compound  symmetry  system  theory  result
δ-WN  -  -  PBEsol  near-Fermi-level density of states (DOS, window half-width ≈ 0.2 eV) 0.498 states/eV per atom; average Fermi velocity 7.243 10⁵ m/s
Fe6SiGe  P4/mmm  spins ferromagnetic  rMGGAC  near-Fermi-level density of states (DOS, window half-width ≈ 0.2 eV) 0.713 states/eV per atom; spin polarisation of the electronic states near the Fermi level -46.48 %; largest local spin magnetic moment μ_spin 2.680 μB
Co₆SiGe₃  Cm, No. 8  under uniaxial strain of -2.4% in the [001] direction  PBEsol  near-Fermi-level density of states (DOS, window half-width ≈ 0.2 eV) 0.443 states/eV per atom; strain energy E_s 5.464 meV atom⁻¹; uniaxial stress (tension positive) -6.045 GPa
Al₂Hf₆C  Fm-3m, No. 225  -  MS1  near-Fermi-level density of states (DOS, window half-width ≈ 0.2 eV) 1.202 states/eV per atom